Computed values

Calculations on RuCeC$_2$ (No. 38) with r2SCAN yield an E$_{form}$ of -0.26 eV atom⁻¹.

Calculations on GaNb$_3$Si (No. 65) with r2SCAN yield an E$_{form}$ of -0.61 eV atom⁻¹.

Calculations on Bi$_2$O$_6$S (No. 15) with HSE06 yield an E$_{form}$ of -1.34 eV atom⁻¹.

With PBEsol, we obtain for NiHfGe (No. 62) an E$_{form}$ of -0.81 eV atom⁻¹.